Simulation summary

[PBEsol+D3(BJ)] strontium disilicide (SrSi2) (No. 166): density of states within about 0.2 eV of the Fermi level = 0.188 states/eV per atom
[HSEsol] Cd4Co (No. 87): theoretical band gap = 0.0 eV
[r2SCAN+D3(BJ)+SOC] sphalerite zinc telluride, (001) in-plane biaxial strain of -1.5%: energy relative to the unstrained cell = 2.818 meV/atom, mean in-plane stress, positive in tension = -1.091 GPa
[r2SCAN+SOC] Ga3SbN3As (No. 156): density of states within about 0.2 eV of the Fermi level = 0.113 states/eV per atom
[SevenNet-0 (machine-learned potential)] ordered Sn0.5Si1.5GeC (No. 25) (remark: doubtful: it relaxed to a cell whose proportions differ from the given one's by over 8%): lowest optical phonon at the zone centre (negative if imaginary) = 57.50 cm⁻¹
[HSE06] Be4Te3O (No. 215): hole mass (harmonic mean over directions) = 0.342 m_e
[rVV10] Cu2CrBr6 (R-3): lowest optical phonon at the zone centre (negative if imaginary) = 16.38 cm⁻¹
[PBEsol] Ba2MgS3 (P-3m1): lowest optical phonon at the zone centre (negative if imaginary) = 66.57 cm⁻¹, mean electronic relative permittivity = 5.575, long-wavelength refractive index (mean over directions) = 2.361, birefringence (extraordinary less ordinary index) = 0.024